DFT results

r²SCAN+rVV10 predicts that the band of the Si-O stretch of OH bonded to Si (2 modes per cell) at the reacting site before the step O-H* + Hf(NEtMe)4 → O-Hf(NEtMe)3* + HNEtMe on OH/H-terminated Si(100)-(2×1) (one of each per dimer, all OH on the same side of the dimer row) (cell area 1.2 nm²) has a mean length of the stretching bonds of 1.667 Å and a Cartesian force constant between the bond's two atoms (along the bond) of 23.4 eV/Å². r²SCAN+rVV10 predicts that the band of the symmetric Si-O stretch of O bonded to two Si (mixed with the skeletal bend at Si bonded to C and three O; motion of the slab's own bonds; one mode per cell) at the reacting site after the step O-H* + Si(nPr)(OMe)3 → O-Si(nPr)(OMe)2* + MeOH on α-cristobalite SiO2(101) with 4.9 single silanols per nm² (1.6 nm² cell) (remark: the product may have lower forms) has a mean length of the stretching bonds of 1.615 Å and a Cartesian force constant between the bond's two atoms (along the bond) of 26.3 eV/Å². rev-vdW-DF2 predicts that the band of the antisymmetric Hf-N stretch of N bonded to two C and Hf (mixed with the rock of CH3 bonded to N; one mode per cell) at the reacting site after the step O-H* + Hf(NMe2)4 → O-Hf(NMe2)3* + HNMe2 on OH/H-terminated Ge(100)-(2×1) (one of each per dimer, all OH on the same side of the dimer row) (cell area 1.3 nm²) (remark: the product may have lower forms) has a mean length of the stretching bonds of 2.030 Å. GGA-PBEsol predicts that the band of the antisymmetric C-H stretch of CH3 bonded to Si (the lower in wavenumber of 2 such; 2 modes per cell) at the reacting site after the step SiMe3(NMe2) → SiMe3* + NMe2* on bare AlN(10-10) (cell area 0.9 nm²) (remark: the product may have lower forms) has a mean length of the stretching bonds of 1.104 Å. rev-vdW-DF2 predicts that the band of the N-H stretch of hydrogen-bonded NH bonded to two Si (one mode per cell) at the reacting site after the step N-H* + SiH3(NiPr2) → N-SiH3* + HNiPr2 on (0001) face of beta-Si3N4 carrying 6.0 NH2 sites and 6.0 NH sites per nm² (cell area 1.5 nm²) (remark: the product may have lower forms) has a mean length of the stretching bonds of 1.030 Å. GGA-PBEsol gives the band of the Mo-O stretch of O bonded to three Mg and Mo (mixed with the skeletal bend at Mg bonded to six O; one mode per cell) at the reacting site after the step O-H* + MoO2Cl2 → O-MoO2Cl* + HCl on hydroxylated MgO(111), with 13.1 bridging OH per nm² (0.9 nm² cell) (remark: the product may have lower forms) a mean length of the stretching bonds of 1.847 Å. rev-vdW-DF2 predicts that the band of the symmetric Si-C stretch of CH3 bonded to Si (one mode per cell) at the reacting site after the step O-H* + SiMe3(NMe2) → O-SiMe3* + HNMe2 on hydroxylated wurtzite ZnO(0001) surface at a bridging OH coverage of 5.6 nm⁻² (cell area 1.1 nm²) (remark: the slab has an unscreened polarization field; the product may have lower forms) has a mean length of the stretching bonds of 1.890 Å. r²SCAN+rVV10 predicts that the band of the Ge-H stretch of GeH bonded to Ge and two Si (one mode per cell) at the reacting site after the step Si-H* + Hf(NMe2)4 → Si-Hf(NMe2)3* + HNMe2 on H-saturated Si0.5Ge0.5(100)-(2×1) with one H per dimerized surface atom (cell area 1.2 nm²) (remark: one random arrangement of the alloy; the product may have lower forms) has a mean length of the stretching bonds of 1.544 Å and a Cartesian force constant between the bond's two atoms (along the bond) of 14.7 eV/Å². GGA-PBEsol predicts that the band of the symmetric N-H stretch of NH2 bonded to N and Ru (one mode per cell) at the reacting site after the step N2H4 → NHNH2* + H* (N2H4 dissociates at a bond to H) on bare Ru(0001) surface (cell area 1.0 nm²) (remark: the product may have lower forms) has a mean length of the stretching bonds of 1.031 Å. rev-vdW-DF2 predicts that the band of the C-H stretch of CH3 bonded to N (the highest in wavenumber of 3 such; one mode per cell) at the reacting site after the step SiMe3(NMe2) → SiMe3* + NMe2* on bare monoclinic HfO2(-111) (1.3 nm² cell) (remark: the product may have lower forms) has a mean length of the stretching bonds of 1.094 Å. rev-vdW-DF2 gives the band of the Si-H stretch of SiH bonded to two Cl and Si (one mode per cell) at the reacting site after the step SiH2Cl2(g) → SiHCl2* + H* (at the two atoms of one dimer (bare Si and bare Si)) on clean Si0.75Ge0.25(001)-2×1 (2.4 nm² cell) (remark: the product may have lower forms) a mean length of the stretching bonds of 1.494 Å. GGA-PBEsol predicts that the band of the O-H stretch of weakly hydrogen-bonded OH bonded to Ga (one mode per cell) on OH-terminated amorphous InGaZnO4 (6.9 OH nm⁻²) (cell area 1.2 nm²) (remark: one small patch, and a learned potential made the glass) has a mean length of the stretching bonds of 0.985 Å.